Simulation summary

* Cu2In2O2SSe in #99: r²SCAN+D3(BJ) energy of formation -0.8 eV per atom
* V5Se2 in #139: r²SCAN+D3(BJ) energy of formation -0.4 eV per atom